DFT results

When Co3Nb5 (space group #123) is calculated with DFT (r2SCAN), the crystallographic density Dx is 8.51 g/cm3, the ΔE vs. competing phases is 95 meV atom⁻¹, the E_coh per atom is 5.80 eV atom⁻¹ and the D(EF) is 0.61 per eV per atom.
When InScS2 (space group #166) is calculated with optB86b-vdW, the crystallographic density Dx is 4.18 g/cm3 and the ΔE vs. competing phases is 6 meV atom⁻¹.
We ran r2SCAN+rVV10 on ZrInCuTe4 (space group #129) and found that its crystallographic density Dx is 7.26 g/cm3, its ΔE vs. competing phases is 279 meV atom⁻¹, its E_coh per atom is 3.62 eV atom⁻¹ and its D(EF) is 0.53 per eV per atom.
When SnZnCu6 (space group #187) is calculated with DFT (r2SCAN), the crystallographic density Dx is 9.05 g/cm3, the ΔE vs. competing phases is 36 meV atom⁻¹, the E_coh per atom is 3.51 eV atom⁻¹ and the D(EF) is 0.31 per eV per atom.